DFT results

With LAK on r²SCAN geometries, we obtain for In-substituted 3C-SiC (F-43m) at a doping level of 3.0×10²¹ atoms/cm³ (6.25% of C lattice positions) (without spin-orbit coupling, periodic arrangement of neutral dopant atoms, undoped bulk r2SCAN cell dimensions) (remark: not checked against measurements; the valence band edge is ill-defined) a shift on doping of the lowest level into which the valence band edge splits (majority spin) of -0.581 eV, a spectral weight of the lowest level into which the valence band edge splits (majority spin) of 66 %, a shift on doping of the second-lowest level into which the valence band edge splits (majority spin) of 1.834 eV and a spectral weight of the second-lowest level into which the valence band edge splits (majority spin) of 25 %.
With HSE06 on r²SCAN geometries, we obtain for an In atom (bonded to 6 O; 3.47 Å from the defect) at interstitial H (charge -1; as H on metal; nearest metals In at 1.8 Å, In at 2.0 Å, Zn at 2.9 Å, Zn at 3.1 Å and In at 3.4 Å) in amorphous In-Zn oxide (In:Zn = 2:1) (remark: such values missed their lab check, which had only other elements; a learned potential made the glass; usually not the lowest form at this charge; the sign means little, as η is near 1) a quadrupole coupling C_Q of ¹¹⁵In of -227 MHz.
Calculations on the [MoO3(HPO4)]²⁻ anion in water (tetrahedral, singlet, ligand bound by 1 phosphoryl O, protonated at phosphoryl O; ligand, in any protonation state: phosphate) with ωB97M-V/SMD//B3LYP-D4 with no outer waters yield an intrinsic atomic orbital charge on Mo of 1.87 e, an intrinsic atomic orbital charge on the HPO4 ligand of -1.49 e, a mean intrinsic atomic orbital charge per oxo ligand of -0.79 e and an intrinsic atomic orbital charge on the most positive H of 0.424 e.
With DFT-PBEsol, we obtain for the band of the bend of OH bonded to three Mg (mixed with the bend of OH bonded to Hf and three Mg; the 3rd highest in wavenumber of 4 such; 3 modes per cell) at the reacting site after the step O-H* + Hf(NMe2)4 → O-Hf(NMe2)3* + HNMe2 on MgO(111) with a bridging OH density of 13.1 nm⁻² (0.9 nm² surface cell) (remark: not checked against measurements; the product may have lower forms; rough, from few k-points) an infrared intensity (per cell, summed over both in-plane directions) of 310 km/mol.
With RPBE//r²SCAN+rVV10, we obtain for the ligand transfer F* + CCl4 → Cl* + CFCl3, which hands Cl to a top Hf atom (originally bonded to 5 F and 1 O) on amorphous HfO2 (6.7 F nm⁻²) (1.19 nm² supercell) (remark: not checked against measurements; one patch of a glass that a learned potential made; the surface is metastable, as it has a lower form) an adsorption energy before reaction (negative if bound) of 0.37 eV, a reaction energy (from the separated reactants to the separated products) of 0.08 eV, a reaction energy (from the separated reactants to the adsorbed products, before desorption) of 0.50 eV and a desorption energy of the gaseous product of -0.41 eV.
With HSE06 ΔSCF on r²SCAN geometries, we obtain for an In atom (with a share of the trapped electrons; neighbours O at 2.10, 2.11, 2.23 and 2.25 Å; nearest metal In at 2.88 Å; 2.35 Å from the defect) at an O vacancy with one H 2.5 Å away (charge -1; as H on metal; the missing O was bonded to 3 In; the metals nearest to the vacant site are In at 1.9 Å, In at 2.2 Å, In at 2.4 Å, In at 2.5 Å and Ga at 3.6 Å) in amorphous In-Ga-Zn oxide (In:Ga:Zn = 5:1:6) (remark: not checked against measurements; a learned potential made the glass; it may ionize in a larger cell; metals trap two of the electrons, and in HSE06 such forms are almost never as stable as charge +1; includes a lasting rearrangement of the glass; without the cell's charged background, about 0.2 eV higher per unit of positive charge) a core-level In 3d binding-energy shift (relative to its element's mean in the defect-free film) of -0.15 eV.
Calculations on the aqueous cleavage of the Si-O bond of Si(OSiH3)F2-OSiH3 (a cluster model of SiO2) by F⁻ (no further explicit waters, etchant at 1 mol/L, associative path) with LC-ωPBE-D3(BJ)/SMD//B3LYP-D4 (remark: this method missed its lab check; rough, as its top isn't a saddle; with so few waters the barrier may be far off) yield a Gibbs energy barrier at 25 °C (largest rise from the reactants or any minimum reached first) of 124.0 kJ/mol and a log10 of the Eyring rate per bond in s⁻¹ (25 °C, 1 mol/L of etchant) of -8.9.
With r²SCAN molecular dynamics, we obtain for a primary Te recoil in Sb2Te3 (tetradymite structure, site with 6 Sb neighbours, 140 atoms, T = 0 K, r2SCAN+rVV10 lattice, knock-on along [-0.35 1 -0.65 0.03] at 36° to the closest bond direction, path passing 0.9 Å from the Te atom 4.2 Å ahead, one run, E_PKA = 10.9 eV) a distance of the struck atom from its site (at 880.35 fs) of 0.31 Å and a distance of the struck atom from its site (at 1322.85 fs) of 0.09 Å.
Calculations on calcium replacing aluminum (CaAl) in wurtzite AlN in P6_3mc (charge +1, spin 1, about Cs symmetry, nucleus: Al with 4 N at 1.85 to 1.94 Å, 1.94 Å from the atom with the most spin, mean of 2 alike) with PBEsol on HSE06 geometries yield a quadrupole coupling eQVzz/h of ²⁷Al of 7.74 MHz and a net spin on the atom (in its Voronoi cell) of 0.001 electrons.
With HISS, we obtain for W_Zn + H near the interface of amorphous Al2O3 on amorphous InGaZn4O7 (0.0 Å into the a-Al2O3 from interface 1) (remark: one site in one model; the passivant doesn't stay bonded at the defect; its depth differs with its charge; not checked against measurements) a binding energy (positive if bound) relative to a free H atom (charge +4 before and after) of 2.90 eV, a binding energy (positive if bound) relative to a free H atom (charge +3 before and after) of 2.56 eV, a binding energy (positive if bound) relative to a free H atom (charge +1 before and after) of 1.69 eV, a binding energy (positive if bound) relative to a free H atom (Fermi level at the VBM of amorphous InGaZn4O7) of 5.00 eV and a binding energy (positive if bound) relative to a free H atom (Fermi level at mid-gap of amorphous InGaZn4O7) of 3.30 eV.
Calculations on the gas-phase reaction W(OH)3F3 + H2O → W(OH)4F2 + HF with ωB97X-D3(BJ) yield a W-F distance (reacting bond in the first reactant) of 1.88 Å, a W-F Mayer bond order (reacting bond in the first reactant) of 0.97, a Hirshfeld charge on the W in the first reactant of 0.91 e, a H-O distance (reacting bond in the second reactant) of 0.96 Å and a H-O Mayer bond order (reacting bond in the second reactant) of 1.00.
With optB88-vdW on rev-vdW-DF2 geometries, we obtain for an ordered monolayer of the phosphonic acid C12H11O3P (R-PO(OH)2 → RPO3H* + ½ H2, R = biphenyl-4-yl) on bare Co(0001) (remark: this kind of calculation missed its lab check) a packing density with the lowest energy per molecule (out of 3.17, 3.81 and 4.76) of 3.17 molecules/nm².
Calculations on a Ga atom (neighbours O at 1.83, 1.84 and 1.94 Å; H at 1.54 Å; nearest metal Ga at 2.91 Å; 1.54 Å from the defect) at interstitial H (charge -1; as H on metal; nearest metals Ga at 1.5 Å, Ga at 2.6 Å, Ga at 3.4 Å, Ga at 3.4 Å and Ga at 3.5 Å) in amorphous Ga2O3 with r²SCAN ΔSCF (remark: not checked against measurements; a learned potential made the glass; usually not the lowest form at this charge; without the cell's charged background, about 0.2 eV higher per unit of positive charge) yield a core-level Ga 2p binding-energy shift (relative to its element's mean in the defect-free film) of -0.81 eV.
Calculations on the reaction OH* + AcOH → OAc* + H2O (surface group's replacement) on OH-terminated α-cristobalite SiO2(101) with 4.9 OH nm⁻² as single silanols (cell area 1.63 nm²) with transition-state theory on rev-vdW-DF2//r²SCAN+rVV10 (remark: not checked against measurements) yield a log10 of the rate of crossing the barrier in s⁻¹ (from the gas at 1 Torr, per free site, 100 °C) of -5.1, a log10 of the rate of crossing the barrier in s⁻¹ (from the gas at 1 Torr, per free site, 200 °C) of -4.0, a log10 of the rate of crossing the barrier in s⁻¹ (from the gas at 1 Torr, per free site, 300 °C) of -3.2, a log10 of the rate of crossing the barrier in s⁻¹ (from the gas at 1 Torr, per free site, 400 °C) of -2.6, a log10 of the rate constant of crossing the barrier in s⁻¹ (from the adsorbed state, 100 °C) of -4.5 and a log10 of the rate constant of crossing the barrier in s⁻¹ (from the adsorbed state, 200 °C) of -0.9.
With B3LYP-D4/C-PCM, we obtain for the second transition state in the aqueous cleavage of the Si-Sb bond of Si(OH)3-SbH2 (a cluster model of antimony-doped silicon) by OH⁻ (3 further explicit waters, etchant at 1 mol/L, associative path; at this point: Si-Sb breaks) a Si-Sb distance (bond to the leaving group) of 3.124 Å and a magnitude of the imaginary frequency of 105 cm-1.
Calculations on an O atom (bonded to 3 Ga; 3.13 Å from the defect) at interstitial H (charge -1; as a hydroxyl; nearest metals Zn at 2.7 Å, In at 2.7 Å, In at 3.1 Å, Zn at 3.2 Å and Ga at 3.3 Å) in amorphous In-Ga-Zn oxide (In:Ga:Zn = 1:4:1) with HSE06 on r²SCAN geometries (remark: such values missed their lab check; a learned potential made the glass; metals trap two of the electrons, and in HSE06 such forms are almost never as stable as charge +1) yield a quadrupole coupling C_Q of ¹⁷O of 5.72 MHz.
Calculations on Al(CH3O)(CH3)2 adsorbed on Al-terminated D023-ZrAl3(110) with rev-vdW-DF2 (remark: some starts fell apart, so it may be short-lived) yield a zero-point energy change on adsorption of 0.03 eV, a net Bader charge on the adsorbate of -1.02 e, a work function change on adsorption (one adsorbate per 1.47 nm²) of -0.28 eV and a highest harmonic wavenumber of the adsorbate of 3013 cm-1.
With DFT-HSE06, we obtain for an O atom (bonded to 1 Si at 1.62 Å and 1 Al at 1.70 Å with an angle of 139°; bonded to the added Al; at the Si0.75Ge0.25/SiO2 interface at the channel's upper face) at a Si dangling bond (backed by one Ge, one O and one Si) with Al in place of the Si (charge 0; 0.7 Å into the Si0.75Ge0.25 from the Si0.75Ge0.25/SiO2 interface at the channel's upper face) in a stack of HfO2/SiO2/Si0.75Ge0.25(001) (channel strained to Si) (remark: one small model of the interface; the alloy is an ordered stand-in) an intrinsic-atomic-orbital (IAO) charge of O (ground state) of -0.92 e.
With DFT-HSE06, we obtain for V_Ga close to the coherent Al0.5Ga0.5N/GaN(0001) heterointerface, Al0.5Ga0.5N strained to GaN (3.6 Å into GaN from interface 1, Ga-polarity (0001) face of GaN touching Al0.5Ga0.5N, 4 bonds to N) (remark: one site in one model) a net spin moment (charge state -3) of 0.00 μB and a shortest distance across the vacancy, N-N (charge state -3) of 3.48 Å.
Calculations on Ir on Ge's site in rutile GeO2 in P42/mnm (net spin 2 μB at charge +1 and 1 μB at charge 0) with HISS (remark: such values missed their lab check) yield an emission width at 0 K (electron capture at charge +1) of 0.60 eV and an emission width at 0 K (hole capture at charge 0) of 0.59 eV.
With RPBE//rev-vdW-DF2, we obtain for SiH4* → SiH3* + H* over RuSi(110) in the CsCl structure type, Ru/Si-terminated, carrying 3.1 PF3/nm² (supercell area of 0.97 nm²) (remark: not checked against measurements) a reaction energy (each species adsorbed separately) of -0.09 eV.
Calculations on a carbon interstitial (C_i) in cubic Sc2O3 in Ia-3 (in the lowest-energy configuration along its migration path) with DFT-r2SCAN (remark: a rival form or path lies close; not checked against measurements) yield a lowest principal value of the elastic dipole (positive if it expands the crystal) (charge -2, Fermi level at the valence band top) of 8.3 eV, a middle principal value of the elastic dipole (positive if it expands the crystal) (charge -2, Fermi level at the valence band top) of 9.3 eV and a highest principal value of the elastic dipole (positive if it expands the crystal) (charge -2, Fermi level at the valence band top) of 22.0 eV.
Calculations on an O atom (bonded to 3 In and 1 Zn; 3.80 Å from the defect) at interstitial H (charge -1; as a hydroxyl; nearest metals In at 2.7 Å, In at 2.8 Å, Zn at 2.9 Å, In at 3.2 Å and In at 3.3 Å) in amorphous In-Ga-Zn oxide (In:Ga:Zn = 10:1:1) with LAK on r²SCAN geometries (remark: such values missed their lab check; a learned potential made the glass; it may ionize in a larger cell; metals trap two of the electrons, and in HSE06 such forms are almost never as stable as charge +1; the sign means little, as η is near 1) yield a quadrupole coupling C_Q of ¹⁷O of 1.62 MHz.
Calculations on Cu on Ti's site in rutile TiO2 in P42/mnm (net spin 2 μB at charge -1 and 1 μB at charge -2) with HISS (remark: depends on the cell's size; such barriers missed their lab check, and real ones can be far lower) yield a Marcus capture barrier (electron capture at charge -1) of 1.15 eV.